Calculations on Rb3CrNb4(PO4)8 [P1, No. 1] with HSE06 yield a theoretical Eg of 1.29 eV.
Calculations on a (10-10)-oriented Mn3Fe3Ge2 surface [P-6m2, No. 187] with RPBE yield a N adsorption energy (RPBE) of -0.90 eV.
With r²SCAN+rVV10, we obtain for the (100) surface of KBa3Ga5Se10Cl2 [P1] a γ_surf of 0.46 J/m2.
With r²SCAN+U, we obtain for Mn24Si8O32BrF15 [P1] a shear modulus G of 40 GPa and a tensile modulus of 108 GPa.
Calculations on MnCd8Ge7P16 [I-4] with r²SCANh yield a crystallographic density Dx of 4.55 g/cm^3 and a decomposition energy (negative if stable) of 45 meV/atom.
Calculations on Ruddlesden-Popper Ca4Ti3O10 with r²SCAN+U yield a formation energy per atom of -3.43 eV/atom. In experiments on it, the formation enthalpy is -5664.7 kJ/mol (298 K).
Calculations on Se on I's site in SrSI [C2/m] with the study of a defect (r²SCAN+rVV10, against HSE06's band edges) yield a formation energy of the defect with the Fermi level at mid-gap, under growth conditions that favour it of 0.64 eV.
With the study of adsorption in HSE06+D4 (starting from r²SCAN+rVV10's structures), we obtain for a (110)-oriented La2Ni2In surface [Pbam, No. 55] an adsorption energy of oxygen from HSE06 with the D4 dispersion correction of -1.80 eV.
Calculations on Eu3InO [Pm-3m, No. 221] with r²SCAN+rVV10 (remark: the magnetic order is undecided) yield a max. atomic moment of 6.66 μ_B, a Js of 2.00 T, a magnitude of the spin polarisation of the Fermi-level density of states of 37 % and a lowest energy among non-FM spin configurations, referenced to FM of 1 meV per magnetic atom.
With r2SCAN, we obtain for a (31-2)-oriented TiNb4C4 surface [C2/m, No. 12] (remark: on (31−2), next to Nb) an energy barrier for dissociating gaseous NH3 on the surface (r²SCAN) of 0.08 eV, a dissociation barrier of adsorbed NH3 (r2SCAN) of 1.04 eV, a transition-state energy ETS for dissociative adsorption of NH3 (r²SCAN) of 0.083 eV and a DFT-r2SCAN energy of side-by-side NH3 dissociation products of -1.66 eV.
Calculations on a (130)-oriented V3C surface [Cmcm, No. 63] with r2SCAN yield a γ_surf of 2.75 J/m2.
Calculations on Ti2W [C2/m] with r2SCAN yield a crystallographic density Dx of 9.32 g/cm^3, a decomposition energy (negative if stable) of 75 meV/atom, a cohesive energy (E_coh) of 5.74 eV/atom and a total DOS at the Fermi energy of 1.45 per eV per atom.
With r2SCAN, we obtain for a (001)-oriented Ca3Ni2Ga9 surface [Immm, No. 71] (spin polarization neglected) a vacuum work function of 3.35 eV.
Calculations on the (10-10) surface of GdCu5 [P6/mmm] with RPBE yield a RPBE molecular adsorption energy of H2O of -0.63 eV.
Calculations on Ba7Sr8NiO16 [C2/m, No. 12] with r2SCAN (remark: the magnetic order is undecided) yield a magnetic moment per atom of 0.06 μB per atom.
With r2SCAN, we obtain for HfNiBi [Pmma, No. 51] a volume of 22.4 A^3/atom.